[r²SCAN] WSi2 (tungsten silicide) (I4/mmm), C substituting for W in an off-center position (remark: not checked against measurements; may not be converged with the cell's size): formation energy relative to the most stable C site in the extreme W-rich limit, where a native defect has zero formation energy = 6.11 eV, formation energy relative to the most stable C site in the extreme Si-rich limit, where a native defect has zero formation energy = 0.00 eV, formation energy relative to the most stable C site, at the midpoint of the chemical potential range = 1.98 eV
[transition-state theory with Eckart tunneling on ωB97M-V//ωB97X-D3(BJ)] formation of RuO2(GeH3O)(OH) from RuO4 and GeH4 via gas-phase addition (remark: not checked against measurements; may be far slower at low pressure): log10 of the high-pressure-limit rate constant (cm³ molecule⁻¹ s⁻¹) at 100 °C = -16.7, log10 of the high-pressure-limit rate constant (cm³ molecule⁻¹ s⁻¹) at 200 °C = -15.8, log10 of the high-pressure-limit rate constant (cm³ molecule⁻¹ s⁻¹) at 300 °C = -15.1, log10 of the high-pressure-limit rate constant (cm³ molecule⁻¹ s⁻¹) at 400 °C = -14.6
[RPBE on r2SCAN geometries] MoC (molybdenum carbide) (P-6m2), Be replacing Mo, chemical potentials bounded by the elemental phases or spontaneous vacancy formation, competing compounds not considered (remark: not checked against measurements): solution energy of Be under Mo-rich conditions, relative to bulk Be = 3.90 eV, solution energy of Be under C-rich conditions, relative to bulk Be = 3.53 eV
[r²SCAN] amorphous Ga-Zn-O with Ga:Zn = 1:5, O atom (bonded to 4 Zn; 3.70 Å from the defect) at interstitial H (charge +1; as a hydroxyl; nearest metals Zn at 2.3 Å, Zn at 2.4 Å, Zn at 2.4 Å, Ga at 2.6 Å and Zn at 3.1 Å) (remark: such values missed their lab check; a learned potential made the glass; includes a lasting rearrangement of the glass): C_Q (e²qQ/h) of ¹⁷O = -1.36 MHz, η (EFG) = 0.81
[B3LYP-D4/C-PCM] transition state of neutral hydrolysis of the Ti-O bond in Ti(OH)3-OTi(OH)3 (TiO2 cluster) in aqueous solution, 4 further explicit waters, in pure water, hydrolysis; at this point: Ti-O breaks: Ti–O distance to the leaving group = 2.873 Å, magnitude of the imaginary wavenumber = 60 1/cm
[PBEsol ΔSCF on r2SCAN+rVV10 geometries] bare hexagonal La2O3(0001), surface O atom (bonded to O and 4 La; 2.1 Å below the adsorbate-free surface's top heavy atom) beside reacted SF6 (split into F4S (on La) and 2 × F (on La)), coverage 0.83 per nm² (remark: its lab check passed, but had no case like this; other products may be lower; a little less sure, as it converged slowly): O 1s BE (vs. E_vac of the adsorbate-free surface, one-point calibration to experiment) = 536.35 eV
[LAK on r2SCAN geometries] amorphous In-Zn-O with In:Zn = 1:5, Zn atom (bonded to 4 O; 2.60 Å from the defect) at interstitial H (charge +1; as a hydroxyl; nearest metals Zn at 2.3 Å, Zn at 2.3 Å, Zn at 2.6 Å, Zn at 2.6 Å and Zn at 2.7 Å) (remark: such values missed their lab check; a learned potential made the glass): zinc-67 quadrupolar coupling C_Q = 17.6 MHz
[ωB97M-V//r2SCAN+rVV10] clean bixbyite Sc2O3(111), ligand transfer O* + SOCl2 → O-SOCl* + Cl*, which hands Cl to a top Sc atom (originally bonded to 5 O), 1.67 nm² slab cell (remark: not checked against measurements): E_ads of the reactant prior to reaction (more negative = stronger binding) = -0.97 eV
[RPBE//r2SCAN+rVV10] I-covered Pt(111) at a coverage of 7.5 I atoms/nm², starting from the clean surface, reaction 1/2 I2(g) → I(surface), 0.80 nm² slab cell (remark: r2SCAN+rVV10 missed its lab check; a rebuilt layer, which a real surface needn't reach; r2SCAN+rVV10's magnetism here may be an artefact): mean reaction energy between 5.0 nm⁻² and this coverage = -0.16 eV
[ωB97X-D3(BJ)] the reactant complex of the gas-phase abstraction Ru(EtCp)2 + F → Ru(cyclo[C(CH2CH2)CHCHCHCH])(EtCp) + HF, doublet: distance between the C and H atoms whose bond is broken in the reaction = 1.10 Å, carbon-hydrogen bond order from Mayer analysis for the bond that the reaction breaks = 0.96, d(F–H) for the bond formed by the reaction = 2.41 Å, F–H Mayer BO (bond made in the reaction) = 0.03
[ωB97M-V//ωB97X-D3(BJ)] the gas-phase ligand exchange Ta(CH3)3Cl2 + SiCl(CH3)3 → Ta(CH3)2Cl3 + Si(CH3)4: quantum tunnelling correction factor at 100 °C from the Eckart model for the highest transition state = 1, quantum tunnelling correction factor at 200 °C from the Eckart model for the highest transition state = 1, quantum tunnelling correction factor at 300 °C from the Eckart model for the highest transition state = 1, quantum tunnelling correction factor at 400 °C from the Eckart model for the highest transition state = 1
[PBE0-D3(BJ)//ωB97X-D3(BJ)] gas-phase abstraction Mo((CH3)3CN)2(N(CH3)2)2 + H → Mo((CH3)3CN)2(CH3NCH2)(N(CH3)2) + H2 (remark: the same calculation in ωB97M-V missed its lab check on activation energies): activation enthalpy at 298 K relative to the separated reactants on the doublet surface = -4.4 kJ mol⁻¹
[HSE06] monoclinic Ga2O3, Zn replacing Ga next to F replacing O, lowest-energy configuration for each charge state (remark: not checked against measurements): change in defect formation energy at -1.5% volumetric strain under hydrostatic deformation, charge state 0 = 52 meV, change in defect formation energy at +1.5% volumetric strain under hydrostatic deformation, charge state 0 = -53 meV, E_form(ε_biax = -2%) − E_form(ε_biax = 0), (001) plane, q = 0 = 91 meV, E_form(ε_biax = +2%) − E_form(ε_biax = 0), (001) plane, q = 0 = -101 meV, strain-induced shift in formation energy for charge state q = 0, uniaxial stress along [100], ε = -1% = 0 meV, strain-induced shift in formation energy for charge state q = 0, uniaxial stress along [100], ε = +1% = 0 meV
[r²SCAN] tetragonal SrTiO3, Cd replacing Ti, N↑ − N↓ equivalent to 1 μB at q = -1 and 0 μB at q = -2 (remark: one charge is never the lowest (negative U); one charge would lose its carrier to a band; depends on the cell's size; may include a distortion of the host itself; from an extrapolated curve; such barriers missed their lab check, and real ones can be far lower): Marcus electron-capture barrier, q = -1 = 1.38 eV, classical activation energy for hole capture at charge -2, from the CC diagram = 0.13 eV, nonradiative hole capture barrier in the Marcus approximation, charge state -2 before capture = 0.14 eV
[HSE06 on r2SCAN geometries] amorphous In-Zn-O with In:Zn = 2:1, O atom (bonded to 4 Zn; 3.96 Å from the defect) at interstitial H (charge +1; as a hydroxyl; nearest metals Zn at 2.4 Å, In at 2.6 Å, In at 2.7 Å, In at 2.7 Å and Zn at 3.0 Å) (remark: such values missed their lab check; a learned potential made the glass; includes a lasting rearrangement of the glass): C_Q (e²qQ/h) of ¹⁷O = 3.39 MHz
[r²SCAN] W self-diffusion along the Σ11 (332)[1-10] symmetric tilt grain boundary in bcc W (remark: this method missed its lab check): diffusion barrier of the W vacancy along [1-10] = 1.48 eV, diffusion barrier of the W vacancy along [11-3] = 1.39 eV, activation energy for W self-interstitial migration along [1-10] = 1.02 eV, activation energy for W self-interstitial migration along [11-3] = 0.69 eV